Computed values

With GGA-PBEsol, we obtain for neutral Au_i in tetragonal LaAu4Ga3 intermetallic (space group P4/mmm, no. 123) (32-atom cell, from the pure elements) a formation energy E_f of 0.09 eV.
Calculations on Cl_F (site 1 of 6) in triclinic PdAgF6 (palladium silver fluoride) (space group P-1, no. 2) (1 in 36) with r²SCAN+rVV10 (remark: doubtful: it includes the strain energy of another functional's geometry) yield a substitution energy of 1.18 eV.
With LDA, we obtain for HfZr2S3Se3 (space group Cm) (remark: doubtful: it includes the strain energy of another functional's geometry) an enthalpy of formation of -1.61 eV per atom.
Calculations on P substituting for As (site 2 of 4) in Ga6AlAs4Sb3 (space group P1) (1 in 8) with r²SCAN+D3(BJ)+SOC (remark: doubtful: it includes the strain energy of another functional's geometry) yield a substitution energy of -0.03 eV.